With LAK ΔSCF on r2SCAN geometries, we obtain for an In atom (with a share of the trapped electrons; neighbours O at 2.13, 2.14 and 2.53 Å; nearest metal Ga at 2.77 Å; 3.12 Å from the defect) at interstitial H (charge -1; as a hydroxyl; nearest metals Ga at 2.4 Å, Zn at 2.5 Å, In at 3.1 Å, Ga at 3.4 Å and Zn at 3.6 Å) in InGaZnO4 (amorphous, low density, 5.53 g/cm³) (remark: not checked against measurements; a learned potential made the glass; metals trap two of the electrons, and in HSE06 such forms are almost never as stable as charge +1; includes a lasting rearrangement of the glass; without the cell's charged background, about 0.2 eV higher per unit of positive charge) an In 3d core-level binding energy shift relative to the In average in the defect-free film of -0.11 eV.